PET-OMAD-S (machine-learned potential) predicts that ScIn2Al2As5 (R3m) has a volume of 25.9 Å3/atom.